Al4As3PO16 (I-4) / LDA (remark: doubtful: it includes the strain energy of another functional's geometry) / energy relative to the composition-weighted average of AlAsO4 and AlPO4 in their I-4 forms 1.312 meV per atom
Al2AsPO8 (I-4) / PBE (remark: doubtful: it includes the strain energy of another functional's geometry) / energy relative to the composition-weighted average of AlAsO4 and AlPO4 in their I-4 forms 1.737 meV per atom